Computed values

## orthorhombic Bi3 La1 O2 S4 (Pmma)
PBE results
volume: 23.0 Å³ per atom

## monoclinic trichloroisocyanuric acid (C2/c)
HSE06+D3 results
volume: 16.1 Å³ per atom